Simulation summary

crystal & space group & theory & average volume per atom [Å³/atom] \\
\hline
C$_{20}$H$_{40}$N$_{4}$P$_{2}$ & P-1, triclinic & r2SCAN+rVV10 & 8.4 \\
Rb2AuTaTe4 & Fddd & r2SCAN+rVV10 & 37.1 \\